First-principles data

The band of the symmetric C-H stretch of CH3 bonded to N (one mode per cell) at the reacting site after the step SiMe3(NMe2) → SiMe3* + NMe2* on bare InP(110) (1.5 nm² cell) was studied in rev-vdW-DF2 (remark: the product may have lower forms), where its harmonic vibrational frequency equals 2813 cm⁻¹.